Simulation summary

BiSbSe4 in P-1 was studied in rev-vdW-DF2, where its hole effective mass m_h* harmonically averaged over directions equals 0.310 m₀. B7As3Sb4 in R3 (-3.6% biaxial strain in the (0001) plane, other dimensions held) was studied in PBEsol, where its hole effective mass m_h* harmonically averaged over directions equals 0.242 m₀ and its avg. in-plane stress (+ = tension) equals -13.52 GPa. K2LiGaF6 in Fm-3m (at 5 GPa) was studied in GLLB-SC, where its hole effective mass m_h* harmonically averaged over directions equals 3.063 m₀. Within PBEsol, Rb2ZnH4 in I4/mmm (remark: doubtful) is found to have a hole effective mass m_h* harmonically averaged over directions of 0.501 m₀. As2SSe2 in R-3m (+1.2% uniaxial strain along [11-20]) was studied in TM (remark: doubtful), where its hole effective mass m_h* harmonically averaged over directions equals 0.377 m₀. Within r2SCAN, Li3TaO4 in Pmn2_1 (remark: doubtful) is found to have a hole effective mass m_h* harmonically averaged over directions of 3.303 m₀. Within r2SCAN, Cu2ZnO4 in I4_1/a (-1.2% biaxial strain in the (001) plane) (remark: doubtful) is found to have a hole effective mass m_h* harmonically averaged over directions of 3.460 m₀. Within r2SCAN+D4, C6Cl2N2S4 in P21/c (+1.2% biaxial strain in the (001) plane) (remark: doubtful) is found to have a hole effective mass m_h* harmonically averaged over directions of 3.434 m₀.